## Sr2ZnWO6 (space group P21/c)
r²SCAN results
maximum polar LO phonon wavenumber: 749 cm^-1

## tetragonal GaInAs2 (space group I-42d)
r²SCAN+rVV10 and r²SCAN results
remark: signs depend on the cell's orientation
piezoelectric tensor component e14: -0.12 C/m²
piezoelectric tensor component e36: -0.13 C/m²

## NaCaBe2(BO3)2F (space group Cc)
r²SCAN results
NN B–O separation: 1.37 angstrom
NN Be–O separation: 1.59 angstrom
NN Be–F separation: 1.65 angstrom
NN Ca–O separation: 2.35 angstrom
NN Na–F separation: 2.40 angstrom

## monoclinic Ca5P8 (space group C2/m)
HSE06+SOC results
Seebeck coefficient α at 900 K without doping: -438 μV K⁻¹

## FeZrTe (space group F-43m)
r²SCAN results
elastic stiffness constant C11: 301 GPa
elastic stiffness constant C12: 71.1 GPa
elastic stiffness constant C44: 65.0 GPa

## Ba2ZrTiN4 (space group P4mm), holes
HSE06+SOC results
thermopower at 300 K for a doping level of 1e+18 cm⁻³: 536 μV K⁻¹
thermopower at 300 K for a doping level of 1e+19 cm⁻³: 340 μV K⁻¹
thermopower at 300 K for a doping level of 1e+20 cm⁻³: 165 μV K⁻¹
thermopower at 300 K for a doping level of 1e+21 cm⁻³: 94 μV K⁻¹

## Ba3YScS6 (space group R-3c), electrons
HSE06+SOC results
maximum PF/τ at 300 K: 23 ×10¹⁰ W/(m K² s)
maximum PF/τ at 600 K: 33 ×10¹⁰ W/(m K² s)
maximum PF/τ at 900 K: 35 ×10¹⁰ W/(m K² s)

## monoclinic SrAgSe2O6 (space group C2/c)
r²SCAN results
remark: without LO-TO splitting
top zone-centre optical mode: 857 cm^-1

## tetragonal ZnCdSi2P4 (space group I-4), p-type carriers
HSE06+SOC results
thermopower at 300 K for a doping level of 1e+18 cm⁻³: 527 μV K⁻¹
thermopower at 300 K for a doping level of 1e+19 cm⁻³: 337 μV K⁻¹
thermopower at 300 K for a doping level of 1e+20 cm⁻³: 178 μV K⁻¹
thermopower at 300 K for a doping level of 1e+21 cm⁻³: 70 μV K⁻¹

## Ca2PtO4 (space group Cmmm), electrons
HSE06+SOC results
maximum PF/τ at 300 K: 18 ×10¹⁰ W/(m K² s)
maximum PF/τ at 600 K: 35 ×10¹⁰ W/(m K² s)
maximum PF/τ at 900 K: 44 ×10¹⁰ W/(m K² s)

## monoclinic Gd2BaSi3O10 (space group P2_1/m)
r²SCAN and HSE06 results
centre of the most intense infrared absorption band: 900 cm^-1
maximum IR mode intensity: 2006 km/mol
total infrared absorption intensity: 12469 km/mol
maximum polar LO phonon wavenumber: 1077 cm^-1

## perovskite CuRbF3 (space group I4/mcm)
r²SCAN results
highest phonon frequency ω_max: 537 cm^-1
maximum ωLO(Γ): 537 cm^-1
mean phonon frequency: 217 cm^-1
Debye temperature ΘD based on the mean phonon frequency ⟨ω⟩: 417 K
widest phononic band gap: 0 cm^-1
vibrational energy at 0 K: 40.4 meV/atom

## hexagonal ZnO (space group P6_3mc)
r²SCAN results
centre of the most intense infrared absorption band: 392 cm^-1
maximum IR mode intensity: 670 km/mol
total infrared absorption intensity: 1013 km/mol
maximum polar LO phonon wavenumber: 561 cm^-1
experiment: ZnO (wurtzite, P63mc): zone-centre LO phonon 591 cm⁻¹ (E1, Raman)

## monoclinic AlYSe3 (space group Pm)
r²SCAN and r²SCAN+rVV10 results
ion-clamped dielectric constant: 5.50
ε0 − ε∞: 5.90
RI: 2.35
birefringence: 0.259
normal-incidence reflectance below the band gap: 0.162
electronic dipole polarizability: 19.9 Å³ per formula unit

## orthorhombic AlSr3P3 (space group Pnma), 600 K
r²SCAN+rVV10 results
a-axis lattice thermal conductivity: 0.97 W/mK
b-axis lattice thermal conductivity: 2.1 W/mK
κL along c: 1.1 W/mK

## monoclinic Sr2SiSe2S2 (space group P2_1/m), p-type carriers
HSE06+SOC results
thermopower at 600 K for a doping level of 1e+18 cm⁻³: 666 μV K⁻¹
thermopower at 600 K for a doping level of 1e+19 cm⁻³: 468 μV K⁻¹
thermopower at 600 K for a doping level of 1e+20 cm⁻³: 271 μV K⁻¹
thermopower at 600 K for a doping level of 1e+21 cm⁻³: 92 μV K⁻¹